[DFT (r2SCAN)] ScHTe [P63/mmc, #194]: epitaxial strain on silicon (111) at the optimal symmetry-conserving lattice match = 2.3 %, minimal coincident interface area (MCIA) with Si(111) at 2% tolerance = 154 Å², misfit strain for the best simple symmetry-preserving match to Si(111) = 2.3 %, misfit strain for the best simple lattice match to Si(111) = 2.3 %